With HSE06 hybrid DFT, we obtain for a Zn dopant on a Fe site in Fe2TlSe2 (iron thallium selenide) (I4/mmm) (1 of 10 replaced) a net spin moment of the cell of 31 μB and a largest spin moment on one atom of 3.394 μB. Calculations on Ge substituting for Al in Pb2AlTaO6 (R-3) (1 in 4) with GGA-PBEsol (remark: doubtful: the moment doesn't fit the electron count, so bands are partly filled on this k-mesh) yield a net spin moment of the cell of 0.774 μB and a largest spin moment on one atom of 0.062 μB. Calculations on a Sb dopant on a vanadium site (site 1 of 2) in Zn2V3O8 (zinc vanadium oxide) (C2/m) (1 of 6 replaced) with r2SCAN+D3(BJ)-ATM yield a net spin moment of the cell of 2 μB and a largest spin moment on one atom of 1.425 μB. With MS-PBEl, we obtain for Mg2GaHg5Te8 (magnesium gallium mercury telluride) (P1) (near pair) (remark: doubtful) a net spin moment of the cell of 0.497 μB and a largest spin moment on one atom of 0.061 μB. With MS1, we obtain for a neutral Te vacancy defect in ScKSeTe (R3m) (cell size N_atoms = 28) a net spin moment of the cell of 1.961 μB and a largest spin moment on one atom of 0.199 μB. Calculations on a N dopant on an O site in ordered Mg0.25Cd0.25Zn0.5O (I-4) (1 of 16 replaced) with r2SCAN meta-GGA yield a net spin moment of the cell of 1 μB and a largest spin moment on one atom of 0.585 μB. With r2SCAN+D3(BJ), we obtain for a Sb dopant on a S site in sulfur trioxide (SO3) (P21/c) (12.5% Sb substitution) a net spin moment of the cell of 1 μB and a largest spin moment on one atom of 0.802 μB. With r2SCAN+rVV10, we obtain for a neutral Br vacancy defect in Zn2PBr (I-42d) (cell size N_atoms = 32) (remark: doubtful) a net spin moment of the cell of 0.111 μB and a largest spin moment on one atom of 0.003 μB.